r²SCAN gives tetragonal CdSrZn in P4/nmm, tetragonal a softest optical mode frequency at q = 0 (negative if unstable) of 69.80 1/cm.
HSE predicts that TiAs in P-6m2 (-3% biaxial strain in the (0001) plane, other dimensions held) has a softest optical mode frequency at q = 0 (negative if unstable) of 277.8 1/cm.